The (010) surface plane of monoclinic Sr6Te3SeS2 (C2/m) (top layer Sr2TeS, then Sr2TeSe) was studied in r2SCAN+rVV10, where its filled surface states above valence top equals 0.14 eV and its tensile surface stress averaged over directions equals 0.6 N/m.

Within r²SCAN, the (110) surface plane of A-site-ordered spinel CuInCr4S8 (top layer S, then CrS and CuInCr2S4) is found to have a calculated gap at face of 0.77 eV.

The (010) surface plane of orthorhombic Cu2ZnSiSe2S2 (Fmm2) (top layer half a plane of Cu, then Se, from the bulk band edges) was studied in r²SCAN, where its ionization energy equals 5.4 eV.

Within r2SCAN on a learned potential's paths, interstitial Ca diffusion in orthorhombic Ca2Bi2O7 (Imma) (ion charge: 2, path: the easiest) is found to have a migration barrier of 0.40 eV.

Within DD-RSH-CAM, H(i) in trigonal Ge3TeSe2 (P3m1) is found to have a transition level above valence band (+1/-1) of 0.43 eV and a transition level below conduction band (+1/-1) of 0.12 eV.

beta-Zn2P2O7 (C2/m) was studied in r2SCAN with HSE06 band edges (remark: only lower bounds), where its p type limit above valence band equals 1.26 eV and its n type limit below conduction band equals 1.58 eV.

The (100) surface plane of cubic Ag4(SO4)Te (P2_13) (top layer 2 O, then Ag) was studied in r²SCAN, where its filled surface states above valence top equals 0.18 eV and its tensile surface stress averaged over directions equals 0.4 N/m.

Within HSE06, Hf(In)–V(O) in monoclinic InGaZnO4 (P2/m) (alloy with ordered site occupancy) is found to have a transition level above valence band (+3/+1) of 2.47 eV and a transition level below conduction band (+3/+1) of 0.51 eV.